Computed values

Within PBEsol on r2SCAN+rVV10 geometries, a free-standing (101) slab of nonpolar orthorhombic (Pbcn) ZrO2 with 8 cation layers (2 adsorbed H2O per face per 41 Å² surface unit cell, indices based on a 5.0 × 5.6 × 5.2 Å unit cell) (remark: the same calculation in r2SCAN+rVV10 missed its lab check; the Pbcn crystal isn't quite a minimum; it may have no barrier to the lower form; only metastable) is found to have a specific surface energy (mean of both faces, relative to the crystal and free H2O at 0 K) of 0.15 J m⁻².
a free-standing (-101) film of 6 cation layers cut from monoclinic (P21/c) HfO2 (bare) was studied in r2SCAN+rVV10 (remark: not checked against measurements), where its specific surface energy (mean of both faces) equals 1.79 J m⁻², its total energy relative to the bulk m-phase (P21/c) equals 645.1 meV per cation and its vacuum-level difference ΔE_vac between the two sides (absolute value) equals 0.00 eV.